Calculated properties

Hf2PbCaO6 in Pmm2 | DFT-PBEsol | highest zone-center phonon frequency of the computed cell: 786.9 cm⁻¹
In2ScYN4 in Pmm2 | DFT-r2SCAN (remark: doubtful) | harmonic mean of the directional hole effective masses: 0.675 m_e